compound, symmetry, method, remark, energy of mixing from Ga3AlPAs3 and Ga3AlPBi3 in the Pmm2 structure [meV/atom]
Ga3AlPBiAs2, Pm, WC, doubtful: it includes the strain energy of another functional's geometry, 30.50